Simulation summary

amorphous In-Ga mixed oxide with a molar In-to-Ga ratio of 1:1, O atom (bonded to 2 In and 2 Ga at 1.87 to 2.29 Å), defect-free, quenched sample 4
functional: r2SCAN with semicore states
remark: such values missed their lab check; a learned potential made the glass
quadrupole coupling C_Q of ¹⁷O: 3.11 MHz

amorphous In-Ga oxide (In:Ga = 2:1), O atom (bonded to 4 In; 3.82 Å from the defect) at interstitial H (charge -1; as a hydroxyl; nearest metals In at 2.5 Å, Ga at 2.5 Å, In at 2.6 Å, In at 2.6 Å and In at 2.9 Å)
functional: HSE06 on r2SCAN geometries
remark: such values missed their lab check; a learned potential made the glass; it may ionize in a larger cell; metals trap two of the electrons, and in HSE06 such forms are almost never as stable as charge +1; includes a lasting rearrangement of the glass
quadrupole coupling C_Q of ¹⁷O: 2.99 MHz

amorphous mixed oxide of indium, gallium and zinc in the atomic proportions 10:1:1, O atom (bonded to 3 In; 3.11 Å from the defect) at an O vacancy holding two H (charge +2; as one H on metal and a hydroxyl; the missing O was bonded to 3 In and 1 Zn; nearest metals In at 1.9 Å, In at 2.3 Å, Zn at 2.6 Å, In at 2.8 Å and In at 3.4 Å)
functional: DFT (r2SCAN)
remark: such values missed their lab check; a learned potential made the glass
quadrupole coupling C_Q of ¹⁷O: -3.59 MHz
field-gradient asymmetry η: 0.18

amorphous InGaZnO4 (cooled at 270 K/ps), O atom (bonded to 2 In and 1 Zn; 2.89 Å from the defect) at an O vacancy holding two H (charge 0; as two H on metals; the missing O was bonded to 2 In and 2 Ga; nearest metals Ga at 1.8 Å, In at 2.1 Å, Ga at 2.4 Å, In at 2.5 Å and In at 3.6 Å)
functional: DFT (r2SCAN)
remark: such values missed their lab check; a learned potential made the glass
quadrupole coupling C_Q of ¹⁷O: 5.92 MHz
field-gradient asymmetry η: 0.26

amorphous mixed oxide of indium, gallium and zinc in the atomic proportions 2:1:1, O atom (bonded to 4 In; 2.51 Å from the defect) at interstitial H (charge +1; as a hydroxyl; nearest metals Zn at 2.3 Å, In at 2.6 Å, In at 2.7 Å, In at 2.9 Å and In at 2.9 Å)
functional: LAK on r2SCAN geometries
remark: such values missed their lab check; a learned potential made the glass
quadrupole coupling C_Q of ¹⁷O: -3.66 MHz

amorphous mixed oxide of indium, gallium and zinc in the atomic proportions 1:3:6, O atom (bonded to 2 In and 1 Zn at 1.90 to 2.08 Å), defect-free, quenched sample 1
functional: r2SCAN with semicore states
remark: such values missed their lab check; a learned potential made the glass; the sign means little, as η is near 1
quadrupole coupling C_Q of ¹⁷O: 4.58 MHz

amorphous In-Zn mixed oxide with a molar In-to-Zn ratio of 1:1, O atom (bonded to 2 In and 1 Zn; 3.76 Å from the defect) at interstitial H (charge +1; as a hydroxyl; nearest metals In at 2.3 Å, Zn at 2.5 Å, In at 2.6 Å, In at 2.6 Å and In at 2.9 Å)
functional: HSE06 on r2SCAN geometries
remark: such values missed their lab check; a learned potential made the glass; the sign means little, as η is near 1
quadrupole coupling C_Q of ¹⁷O: 4.04 MHz

amorphous mixed oxide of indium, gallium and zinc in the atomic proportions 1:3:2, O atom (bonded to 2 Ga and 1 Zn at 1.83 to 1.93 Å), defect-free, quenched sample 2
functional: HSE06 on r2SCAN geometries
remark: such values missed their lab check; a learned potential made the glass
quadrupole coupling C_Q of ¹⁷O: 5.33 MHz

amorphous In-Zn mixed oxide with a molar In-to-Zn ratio of 1:3, O atom (bonded to 1 In and 3 Zn; 3.81 Å from the defect) at interstitial H (charge +1; as a hydroxyl; nearest metals Zn at 2.5 Å, Zn at 2.5 Å, Zn at 2.6 Å, Zn at 2.6 Å and Zn at 2.6 Å)
functional: HSE06 on r2SCAN geometries
remark: such values missed their lab check; a learned potential made the glass; includes a lasting rearrangement of the glass
quadrupole coupling C_Q of ¹⁷O: -3.18 MHz

amorphous mixed oxide of indium, gallium and zinc in the atomic proportions 5:1:3, O atom (bonded to 2 In and 1 Ga; 1.73 Å from the defect) at an O vacancy holding two H (charge +2; as one H on metal and a hydroxyl; the missing O was bonded to 2 In and 1 Zn; nearest metals In at 2.0 Å, In at 2.1 Å, Zn at 2.3 Å, In at 3.2 Å and Zn at 3.3 Å)
functional: DFT (r2SCAN)
remark: such values missed their lab check; a learned potential made the glass
quadrupole coupling C_Q of ¹⁷O: 3.10 MHz
field-gradient asymmetry η: 0.62

amorphous Ga-Zn mixed oxide with a molar Ga-to-Zn ratio of 2:1, O atom (bonded to 2 Ga and 1 Zn at 1.81 to 2.03 Å), defect-free, quenched sample 1
functional: r2SCAN with semicore states
remark: such values missed their lab check; a learned potential made the glass
quadrupole coupling C_Q of ¹⁷O: 4.16 MHz

amorphous Ga-Zn oxide (Ga:Zn = 1:1), O atom (bonded to 1 Ga and 3 Zn; 2.68 Å from the defect) at an O vacancy holding one H (charge -1; as H on metal; the missing O was bonded to 3 Ga; nearest metals Ga at 1.8 Å, Ga at 1.9 Å, Ga at 2.3 Å, Zn at 3.1 Å and Zn at 3.2 Å)
functional: LAK on r2SCAN geometries
remark: such values missed their lab check; a learned potential made the glass; metals trap two of the electrons, and in HSE06 such forms are almost never as stable as charge +1
quadrupole coupling C_Q of ¹⁷O: 2.43 MHz